rev-vdW-DF2//r²SCAN+rVV10 run on non-crystalline InGaZnO4 bearing 6.9 surface OH groups per nm², reaction OH* + H2O2 → OOH* + H2O (surface group's replacement), 1.16 nm² cell (remark: not checked against measurements; a higher saddle may lie on the way; one patch of a glass that a learned potential made) finished: reaction barrier with respect to the adsorbed initial state = 0.58 eV, barrier height measured from the separated reactants = -0.53 eV, reverse activation barrier E_a,r with respect to the adsorbed products = 0.27 eV, largest energy rise from any state to any later state along the reaction coordinate, including product desorption = 1.09 eV
r2SCAN run on amorphous Ga2O3 (a-Ga2O3), Ga atom (bonded to 4 O; 3.15 Å from the defect) at an O vacancy holding one H (charge -1; as H on metal; the missing O was bonded to 3 Ga; nearest metals Ga at 1.7 Å, Ga at 1.9 Å, Ga at 2.1 Å, Ga at 3.1 Å and Ga at 3.3 Å) (remark: not checked against measurements; a learned potential made the glass; metals trap two of the electrons; includes a lasting rearrangement of the glass; without the cell's charged background, about 0.2 eV higher per unit of positive charge; with the core hole its sign may differ) finished: initial-state Ga 1s core-level binding energy shift relative to the Ga average in the defect-free film = 0.04 eV, initial-state contribution to the Ga 1s binding energy shift, referenced to the same atom with no defect present = -0.16 eV